Simulation summary

Task: estimate the r2SCAN molecular dynamics result for one impact of a neutral 5 eV H atom on fluorine-terminated silicon (100) in the 2×1 reconstruction (one F at each end of every dimer) (incident along the normal, aimed at a point 0.1 Å from the highest Si atom, on a line that passes 0.59 Å from F 1.5 Å above the top and 0.10 Å from Si at the top, slab at 0 K, depths below the host's highest atom, negative above it) (remark: the total energy wasn't well conserved; one trajectory, not a mean).
Answer: instantaneous slab kinetic energy (t = 127 fs) 0.42 eV

Task: estimate the r2SCAN molecular dynamics result for one impact of a neutral 25 eV Ar atom on GaN(0001) at an Cl coverage of 3/4 relative to the outermost Ga atoms (incident along the normal, aimed at a point 0.1 Å from the highest Ga atom, on a line that passes 1.78 Å from Cl 1.8 Å above the top and 1.85 Å from Cl 1.8 Å above the top, slab at 0 K, depths below the host's highest atom, negative above it) (remark: the total energy wasn't well conserved; one trajectory, not a mean).
Answer: instantaneous slab kinetic energy (t = 1.2 fs) 0.00 eV, instantaneous slab kinetic energy (t = 7.1 fs) 0.00 eV, instantaneous slab kinetic energy (t = 13 fs) 0.01 eV, instantaneous slab kinetic energy (t = 19.2 fs) 0.19 eV, instantaneous slab kinetic energy (t = 26.1 fs) 1.83 eV and instantaneous slab kinetic energy (t = 34.1 fs) 5.56 eV

Task: estimate the r2SCAN molecular dynamics result for one impact of a neutral 25 eV Ar atom on α-Al₂O₃(0001) hydroxylated to 15.3 bridging OH per nm² (incident along the normal, on a line that passes 1.44 Å from H 0.8 Å above the top and 0.95 Å from O at the top, slab at 0 K, depths below the host's highest atom, negative above it) (remark: the total energy wasn't well conserved; one trajectory, not a mean).
Answer: instantaneous slab kinetic energy (t = 37.4 fs) 7.29 eV, instantaneous slab kinetic energy (t = 52.4 fs) 7.04 eV, instantaneous slab kinetic energy (t = 128 fs) 6.65 eV, instantaneous slab kinetic energy (t = 168.7 fs) 6.32 eV, instantaneous slab kinetic energy (t = 197 fs) 8.28 eV and instantaneous slab kinetic energy (t = 224.6 fs) 6.84 eV

Task: estimate the r2SCAN molecular dynamics result for one impact of a neutral 25 eV Ar atom on initially bare TiN(100), after 5.6 exchanges per nm² of N for O (incident along the normal, on a line that passes 1.02 Å from O at the top and 1.35 Å from Ti 0.2 Å below the top, slab at 0 K, depths below the host's highest atom, negative above it) (remark: one trajectory, not a mean).
Answer: instantaneous slab kinetic energy (t = 38.5 fs) 10.03 eV, instantaneous slab kinetic energy (t = 75.9 fs) 7.74 eV, instantaneous slab kinetic energy (t = 126.4 fs) 8.99 eV, instantaneous slab kinetic energy (t = 157.3 fs) 9.60 eV, instantaneous slab kinetic energy (t = 171.3 fs) 6.63 eV and instantaneous slab kinetic energy (t = 199.4 fs) 6.15 eV

Task: estimate the r2SCAN molecular dynamics result for one impact of a neutral 50 eV Ar atom on clean (110) surface of molybdenum (incident along the normal, on a line that passes 1.56 Å from Mo at the top and 1.68 Å from Mo at the top, slab at 0 K, depths below the host's highest atom, negative above it) (remark: one trajectory, not a mean).
Answer: instantaneous slab kinetic energy (t = 134 fs) 7.50 eV, instantaneous slab kinetic energy (t = 178.3 fs) 11.53 eV and instantaneous slab kinetic energy (t = 644.8 fs) 7.94 eV